BeAgAuGeO4 (I-4); PBEsol (remark: doubtful: the cell and its end members may not have kept one structure); BeAg2GeO4–BeAu2GeO4 mixing energy (I-4 endmembers as reference): -3.103 meV atom⁻¹